{"compound": "Ba4SbTe2I", "space_group": "I4/mmm", "method": "r2SCAN", "elastic stiffness coefficient c13 [GPa]": 8.50, "elastic stiffness coefficient c33 [GPa]": 57.46, "elastic stiffness coefficient c44 [GPa]": 10.39, "ν (Hill average)": 0.255, "longitudinal acoustic velocity (polycrystalline average) [km/s]": 3.152, "polycrystalline transverse sound velocity [km/s]": 1.807}
{"compound": "ZnFr4P2", "space_group": "R-3m, #166", "method": "r2SCAN", "elastic stiffness coefficient c13 [GPa]": 6.79, "elastic stiffness coefficient c33 [GPa]": 30.59, "elastic stiffness coefficient c44 [GPa]": 4.62, "ν (Hill average)": 0.305, "longitudinal acoustic velocity (polycrystalline average) [km/s]": 2.057, "polycrystalline transverse sound velocity [km/s]": 1.089}
{"compound": "ScCaS2", "space_group": "R-3m, #166", "method": "HSE12s", "elastic stiffness coefficient c13 [GPa]": 53.59, "elastic stiffness coefficient c33 [GPa]": 147.8, "elastic stiffness coefficient c44 [GPa]": 71.96, "ν (Hill average)": 0.218, "longitudinal acoustic velocity (polycrystalline average) [km/s]": 7.186, "polycrystalline transverse sound velocity [km/s]": 4.316}
{"compound": "AlYBaO4", "space_group": "I4mm, #107", "method": "r2SCAN", "elastic stiffness coefficient c13 [GPa]": 75.26, "elastic stiffness coefficient c33 [GPa]": 169.4, "elastic stiffness coefficient c44 [GPa]": 79.90, "ν (Hill average)": 0.250, "longitudinal acoustic velocity (polycrystalline average) [km/s]": 6.359, "polycrystalline transverse sound velocity [km/s]": 3.671}
{"compound": "AlWTi2", "space_group": "P4/mmm, #123", "method": "LDA", "elastic stiffness coefficient c13 [GPa]": 114.1, "elastic stiffness coefficient c33 [GPa]": 233.9, "elastic stiffness coefficient c44 [GPa]": 86.22, "ν (Hill average)": 0.290, "longitudinal acoustic velocity (polycrystalline average) [km/s]": 5.725, "polycrystalline transverse sound velocity [km/s]": 3.114}
{"compound": "RhKS2", "space_group": "R3m, #160", "method": "PBEsol", "elastic stiffness coefficient c13 [GPa]": 40.70, "elastic stiffness coefficient c33 [GPa]": 98.46, "elastic stiffness coefficient c44 [GPa]": 30.28, "ν (Hill average)": 0.282, "longitudinal acoustic velocity (polycrystalline average) [km/s]": 5.239, "polycrystalline transverse sound velocity [km/s]": 2.886}
{"compound": "Mg3Hg2S4Se", "space_group": "I-4m2, #119", "method": "r2SCAN", "elastic stiffness coefficient c13 [GPa]": 50.46, "elastic stiffness coefficient c33 [GPa]": 66.63, "elastic stiffness coefficient c44 [GPa]": 25.68, "ν (Hill average)": 0.361, "longitudinal acoustic velocity (polycrystalline average) [km/s]": 4.196, "polycrystalline transverse sound velocity [km/s]": 1.959}
{"compound": "Ag2YMg", "space_group": "P4/mmm, #123", "method": "PBEsol", "elastic stiffness coefficient c13 [GPa]": 62.64, "elastic stiffness coefficient c33 [GPa]": 104.4, "elastic stiffness coefficient c44 [GPa]": 33.08, "ν (Hill average)": 0.341, "longitudinal acoustic velocity (polycrystalline average) [km/s]": 3.928, "polycrystalline transverse sound velocity [km/s]": 1.929}
{"compound": "1T-TiS2", "method": "LDA", "elastic stiffness coefficient c13 [GPa]": 18.82, "elastic stiffness coefficient c33 [GPa]": 83.09, "elastic stiffness coefficient c44 [GPa]": 29.56, "ν (Hill average)": 0.199}
{"compound": "Fe2AlSi", "space_group": "P4/mmm", "method": "r2SCAN", "elastic stiffness coefficient c13 [GPa]": 147.3, "elastic stiffness coefficient c33 [GPa]": 390.3, "elastic stiffness coefficient c44 [GPa]": 166.8, "ν (Hill average)": 0.238, "longitudinal acoustic velocity (polycrystalline average) [km/s]": 8.183, "polycrystalline transverse sound velocity [km/s]": 4.798}
{"compound": "GaNbMnC", "space_group": "P-6m2, #187", "method": "r2SCAN", "elastic stiffness coefficient c13 [GPa]": 93.18, "elastic stiffness coefficient c33 [GPa]": 259.0, "elastic stiffness coefficient c44 [GPa]": 117.1, "maximum spin magnetic moment on a single atom [μ_B]": 3.006, "ν (Hill average)": 0.215, "longitudinal acoustic velocity (polycrystalline average) [km/s]": 6.288}
{"compound": "ordered TiIn0.5Ga0.5", "space_group": "P4/mmm, #123", "method": "PBEsol", "elastic stiffness coefficient c13 [GPa]": 79.46, "elastic stiffness coefficient c33 [GPa]": 188.5, "elastic stiffness coefficient c44 [GPa]": 93.34, "ν (Hill average)": 0.261, "longitudinal acoustic velocity (polycrystalline average) [km/s]": 5.452, "polycrystalline transverse sound velocity [km/s]": 3.101}
{"compound": "MnAg2GeSe4", "space_group": "I-42m, #121", "method": "PBEsol", "elastic stiffness coefficient c13 [GPa]": 50.58, "elastic stiffness coefficient c33 [GPa]": 73.30, "elastic stiffness coefficient c44 [GPa]": 18.72, "maximum spin magnetic moment on a single atom [μ_B]": 4.131, "ν (Hill average)": 0.386, "longitudinal acoustic velocity (polycrystalline average) [km/s]": 3.674}
{"compound": "In2ZnTi", "space_group": "P4/mmm, #123", "method": "r2SCAN", "elastic stiffness coefficient c13 [GPa]": 57.02, "elastic stiffness coefficient c33 [GPa]": 167.5, "elastic stiffness coefficient c44 [GPa]": 52.48, "ν (Hill average)": 0.255, "longitudinal acoustic velocity (polycrystalline average) [km/s]": 4.672, "polycrystalline transverse sound velocity [km/s]": 2.679}
{"compound": "ZnSrO2", "space_group": "R-3m, #166", "method": "PBEsol", "elastic stiffness coefficient c13 [GPa]": 51.18, "elastic stiffness coefficient c33 [GPa]": 189.3, "elastic stiffness coefficient c44 [GPa]": 4.22, "ν (Hill average)": 0.395}
{"compound": "Al2CdZr", "space_group": "P4/mmm, #123", "system": "on the lattice of ZrGaAl2", "method": "PBEsol", "elastic stiffness coefficient c13 [GPa]": 77.39, "elastic stiffness coefficient c33 [GPa]": 233.4, "elastic stiffness coefficient c44 [GPa]": 83.54, "ν (Hill average)": 0.248, "longitudinal acoustic velocity (polycrystalline average) [km/s]": 6.367, "polycrystalline transverse sound velocity [km/s]": 3.688}
{"compound": "CrFe5Si2", "space_group": "I4/mmm", "method": "PBEsol", "remark": "doubtful", "elastic stiffness coefficient c13 [GPa]": 236.2, "elastic stiffness coefficient c33 [GPa]": 341.2, "elastic stiffness coefficient c44 [GPa]": 196.5, "maximum spin magnetic moment on a single atom [μ_B]": 2.308, "ν (Hill average)": 0.292, "longitudinal acoustic velocity (polycrystalline average) [km/s]": 7.248}
{"compound": "SnAl2ZnN4", "space_group": "I-42m, #121", "method": "PBEsol", "elastic stiffness coefficient c13 [GPa]": 141.4, "elastic stiffness coefficient c33 [GPa]": 245.2, "elastic stiffness coefficient c44 [GPa]": 128.9, "ν (Hill average)": 0.283, "longitudinal acoustic velocity (polycrystalline average) [km/s]": 7.543, "polycrystalline transverse sound velocity [km/s]": 4.151}
{"compound": "ordered W0.5Mo0.5Ru", "space_group": "P4/mmm, #123", "method": "PBEsol", "elastic stiffness coefficient c13 [GPa]": 249.7, "elastic stiffness coefficient c33 [GPa]": 460.6, "elastic stiffness coefficient c44 [GPa]": 161.2, "ν (Hill average)": 0.312, "longitudinal acoustic velocity (polycrystalline average) [km/s]": 6.025, "polycrystalline transverse sound velocity [km/s]": 3.151}
{"compound": "CuZn7O8", "space_group": "P4/mmm, #123", "method": "r2SCAN", "elastic stiffness coefficient c13 [GPa]": 164.6, "elastic stiffness coefficient c33 [GPa]": 269.1, "elastic stiffness coefficient c44 [GPa]": 92.11, "ν (Hill average)": 0.339, "longitudinal acoustic velocity (polycrystalline average) [km/s]": 6.424, "polycrystalline transverse sound velocity [km/s]": 3.170}
{"compound": "RuSc2Mg", "space_group": "P4/mmm, #123", "method": "r2SCAN", "elastic stiffness coefficient c13 [GPa]": 51.47, "elastic stiffness coefficient c33 [GPa]": 68.70, "elastic stiffness coefficient c44 [GPa]": 53.17, "ν (Hill average)": 0.265, "longitudinal acoustic velocity (polycrystalline average) [km/s]": 5.322, "polycrystalline transverse sound velocity [km/s]": 3.012}
{"compound": "CdPb3Se4", "space_group": "R-3m, #166", "method": "PBEsol", "elastic stiffness coefficient c13 [GPa]": 45.76, "elastic stiffness coefficient c33 [GPa]": 80.62, "elastic stiffness coefficient c44 [GPa]": 31.86, "ν (Hill average)": 0.319, "longitudinal acoustic velocity (polycrystalline average) [km/s]": 3.318, "polycrystalline transverse sound velocity [km/s]": 1.711}
{"compound": "C3Si3N8", "space_group": "P-6, #174", "method": "PBEsol", "elastic stiffness coefficient c13 [GPa]": 90.84, "elastic stiffness coefficient c33 [GPa]": 582.3, "elastic stiffness coefficient c44 [GPa]": 130.1, "ν (Hill average)": 0.252, "Vickers hardness predicted by an empirical model [GPa]": 24.54, "longitudinal acoustic velocity (polycrystalline average) [km/s]": 12.06}
{"compound": "In2PdRh", "space_group": "P4/mmm, #123", "system": "started as P4/mmm (form 2)", "method": "r2SCAN", "elastic stiffness coefficient c13 [GPa]": 142.9, "elastic stiffness coefficient c33 [GPa]": 161.2, "elastic stiffness coefficient c44 [GPa]": 70.47, "energy relative to the P4/mmm (form 1) phase [meV/atom]": -5.27, "ν (Hill average)": 0.385, "longitudinal acoustic velocity (polycrystalline average) [km/s]": 4.317}